DFT results

Compound	Space group	Functional	Theoretical largest energy gap near the Fermi level [eV]	Theoretical electronic gap between occupied and empty levels [eV]
Mg2Zn5O7	No. 12	HSE	3.380	3.380